Simulation summary

harmonic transition-state theory on optB88-vdW//rev-vdW-DF2 predicts that the elementary step AlI3* → AlI2* + I* on CoAl(110) (Al/Co termination, Cl precoverage 6.6 nm⁻²) (cell cross-section 0.91 nm^2) (remark: the same calculation in rev-vdW-DF2 missed its lab check on clean surfaces' barriers; the saddle has no imaginary mode on a rigid slab; the layer rearranges into a higher form than its reference, and a lower one may exist; any barrier to entering the layer is left out; may be too fast, as any rise to the separated fragments isn't counted) has a log10 γ (reaction probability per gas-phase collision with the surface, no blocking by the layer, 300 °C) of -0.2.

harmonic transition-state theory on RPBE//rev-vdW-DF2 predicts that the reaction MoH2Cp2* → MoH2(cyclo[CCHCHCHCH])(Cp)* + H* on Si-terminated tetragonal MoSi2(112) precovered with 19.4 Mo per nm² (cell cross-section 1.65 nm^2) (remark: may be too fast, as any rise to the separated fragments isn't counted) has a log10 of the reactive sticking coefficient at 300 °C of 0.0.

harmonic transition-state theory on r2SCAN+rVV10//rev-vdW-DF2 predicts that IrF6* dissociation to IrF5* + F* on Si/Ir(211) with 3.7 Si atoms/nm² (cell cross-section 1.09 nm^2) (remark: the same calculation in rev-vdW-DF2 missed its lab check on clean surfaces' barriers; may be too fast, as any rise to the separated fragments isn't counted; further bonds break past the saddle) has a log10 of the reactive sticking coefficient at 300 °C of 0.0.

harmonic transition-state theory on optB88-vdW//rev-vdW-DF2 gives the reaction AlH3(N(CH3)3)* → AlH3* + N(CH3)3* on Ru(0001) precovered with 1.3 hfac per nm² (1.59 nm² cell, hfac: hexafluoroacetylacetonate) (remark: the same calculation in rev-vdW-DF2 missed its lab check on clean surfaces' barriers; may be too fast, as any rise to the separated fragments isn't counted) a log10 γ (reaction probability per gas-phase collision with the surface, no blocking by the layer, 300 °C) of 0.0.

harmonic transition-state theory on RPBE//rev-vdW-DF2 gives the reaction Rh(MeCp)(chd)* → Rh(cyclo[C(CH2)CHCHCHCH])(chd)* + H* on Rh(111) precovered with 1.3 (MeCp) per nm² (1.57 nm² cell, chd: 1,3-cyclohexadiene) (remark: any barrier to entering the layer is left out; may be too fast, as any rise to the separated fragments isn't counted) a log10 γ (reaction probability per gas-phase collision with the surface, no blocking by the layer, 300 °C) of -16.4.

harmonic transition-state theory on rev-vdW-DF2 gives CH3CH(CH3)OH* dissociation to CH3CH(CH2)OH* + H* on Cl/Mo(110) with 8.0 Cl atoms/nm² (cell cross-section 1.12 nm^2) (remark: this method missed its lab check on clean surfaces' barriers; the barrier may be too high, as the path starts above the reactants' lowest state; the layer rearranges into a higher form than its reference, and a lower one may exist; may be too fast, as any rise to the separated fragments isn't counted) a log10 γ (reaction probability per gas-phase collision with the surface, no blocking by the layer, 300 °C) of -14.5.

harmonic transition-state theory on RPBE//rev-vdW-DF2 gives the reaction Ni(acac)2* → Ni(acac)* + acac* on Al/Ni-terminated NiAl(110) precovered with 3.0 C2H5 per nm² (1.64 nm² cell, acac: acetylacetonate) (remark: the path may rise further; only an estimate, as no saddle converged; may be too fast, as any rise to the separated fragments isn't counted) a log10 γ (reaction probability per gas-phase collision with the surface, no blocking by the layer, 300 °C) of -16.6.

harmonic transition-state theory on RPBE//rev-vdW-DF2 predicts that the reaction Si2H6* → 2 SiH3* on Ni/Si-terminated NiSi(111) precovered with 1.3 iPr-amd per nm² (1.54 nm² cell, iPr-amd: N,N'-diisopropylacetamidinate) (remark: any barrier to entering the layer is left out) has a log10 γ (reaction probability per gas-phase collision with the surface, no blocking by the layer, 300 °C) of -17.1.

harmonic transition-state theory on optB88-vdW//rev-vdW-DF2 predicts that Si3H8* → SiH3SiHSiH3* + H* on Cl-precovered, Si-terminated tetragonal WSi2(112) (8.0 Cl/nm²) (cell cross-section 1.24 nm^2) (remark: the same calculation in rev-vdW-DF2 missed its lab check on clean surfaces' barriers; the layer has a lower arrangement that the search missed; the surface itself rearranges; counts from the reactant's rearranged layer; the top may be too high, as its layer is in a higher form than the reactant's; may include a further rebuilding of the surface) has a log10 γ (reaction probability per gas-phase collision with the surface, no blocking by the layer, 300 °C) of -14.3.

harmonic transition-state theory on r2SCAN+rVV10//rev-vdW-DF2 gives the reaction Ru(acac)2(CO)2* → Ru(acac)(CO)2* + acac* on Al-terminated RuAl(100) precovered with 14.9 Al per nm² (1.61 nm² cell, acac: acetylacetonate) (remark: the same calculation in rev-vdW-DF2 missed its lab check on clean surfaces' barriers; the layer is metastable; DFT didn't follow the whole path; may be too fast, as any rise to the separated fragments isn't counted) a log10 of the reactive sticking coefficient at 300 °C of 0.0.

harmonic transition-state theory on r2SCAN+rVV10//rev-vdW-DF2 predicts that the reaction Cu(Me-amd)* → Cu(CH3NC(CH3)NCH2)* + H* on Al-terminated θ-CuAl2(001) precovered with 16.4 H per nm² (1.46 nm² cell, Me-amd: N,N'-dimethylacetamidinate) (remark: the same calculation in rev-vdW-DF2 missed its lab check on clean surfaces' barriers; the barrier may be too high, as the path starts above the reactants' lowest state; the surface itself rearranges; the layer rearranges into a higher form than its reference, and a lower one may exist; the search may have missed a lower arrangement of the layer; may include a further rebuilding of the surface; may be too fast, as any rise to the separated fragments isn't counted) has a log10 γ (reaction probability per gas-phase collision with the surface, no blocking by the layer, 300 °C) of 0.0.

harmonic transition-state theory on r2SCAN+rVV10//rev-vdW-DF2 predicts that the reaction SiH3Cl* → SiH3* + Cl* on Si-terminated C54-TiSi2(111) precovered with 4.4 CH3CH(CH3)O per nm² (1.36 nm² cell) (remark: the same calculation in rev-vdW-DF2 missed its lab check on clean surfaces' barriers; the layer has a lower arrangement that the search missed; the saddle has no imaginary mode on a rigid slab; the surface itself rearranges; counts from the reactant's rearranged layer; the top may be too high, as its layer is in a higher form than the reactant's; the search may have missed a lower arrangement of the layer; further bonds break past the saddle) has a log10 γ (reaction probability per gas-phase collision with the surface, no blocking by the layer, 300 °C) of -10.6.